According to RPA@r2SCAN, HfGeW2Si2 (Amm2, no. 38) has a formation energy from the elements of 0.12 eV atom⁻¹.
At the BEEF-vdW level, Cr4Al2SiC (P-6m2, no. 187) (pressurized to 6 GPa) shows a net spin moment of 0.04 μB/atom.
According to r2SCAN, Mg2YAsO6 (R3, no. 146) (R3 ordering, 46% unlike pairs) has an E_rel (reference: R3 ordering, 100% unlike pairs) of -23.66 meV atom⁻¹.
According to GAM, RbAg2TlSe2 (P-3m1, no. 164) (remark: doubtful: the gap is so narrow that the bands may be inverted) has an electron band mass of 0.05 m₀.
Experimentally, PuI3 (Cmcm) has a formation enthalpy of -133 kcal/mol (298 K). According to PBEsol, PuI3 (plutonium(III) iodide) (P63/m, no. 176) has a formation energy from the elements of -1.32 eV atom⁻¹.
At the HSE06 level, Tl2MnSnTe4 (I-42m) shows a maximum site-projected spin moment of 4.481 Bohr magnetons.
According to PBEsol, La6BiSbSe6 (Cm, no. 8) has an electron band mass of 0.46 m₀.
According to PBEsol, NbV2W9 (Immm, no. 71) has a density of states within about 0.4 eV of the Fermi energy of 0.447 states/eV per atom.
According to MACE-MPA-0 (machine-learned potential), ordered Ga0.2Al0.8P0.4As0.6 (I-4m2, no. 119) has an elastic constant C44 of 51.92 GPa, a Poisson's ratio (Voigt–Reuss–Hill average) of 0.306, an estimated Vickers hardness (empirical correlation) of 5.774 GPa, a longitudinal sound velocity vl (polycrystalline) of 6.293 km/s, a polycrystalline transverse sound velocity of 3.327 km/s and an elastic Debye temperature θD of 393.2 K.
According to SevenNet-0 (machine-learned potential), MnNi2Al4 (R-3m, no. 166) has a compression modulus of 122 GPa.
According to HSE06, Ce2O2Cl5 (Cmmm, no. 65) (-2.25% (010) biaxial strain) has a calculated band gap Eg of 0.00 eV.
At the PET-MAD-S 1.6 (machine-learned potential) level, Ti2NbN3 (Immm) (-1% biaxial strain in the (010) plane) shows a volume of 9.8 A^3/atom.
At the LDA level, Pb3O4 (trilead tetraoxide) (Pbam, no. 55) (pressurized to 9 GPa) shows a reciprocal of the direction-averaged inverse hole effective mass of 0.295 m₀.
According to PET-OMAD-S (machine-learned potential), Pb2Ge3HgTe6 (C2/m, no. 12) has a compression modulus of 48 GPa.
According to rVV10, NbMo3S7Se (P3m1, no. 156) has a compression modulus of 55 GPa.
At the HSE06 level, Be2Mg3Se2Te3 (R3m, no. 160) (+1% (0001) biaxial strain) shows a calculated direct gap Eg,dir of 2.298 eV, a reciprocal of the direction-averaged inverse hole effective mass of 0.478 m₀, a total energy per atom referenced to zero strain of 1.386 meV atom⁻¹ and a ⟨σ∥⟩ (tension positive) of 0.840 GPa.